First-principles data

Crystal	Case	Functional	Nearest Cu neighbour distance from the F solute [angstrom]	Bader partial charge of the F impurity atom [e]	Voronoi volume of the F solute [Å3]
F at the Σ5 (001) twist GB in fcc Cu	energetically preferred site, 0.64 nm² of boundary area per solute atom	r²SCAN	2.02	-0.76	12.5